Within r²SCAN, Hf3Au2Al4 (C2/m) is found to have a real permittivity ε′ at 633 nm of 2.8 and an imaginary dielectric function ε2(633 nm) of 20.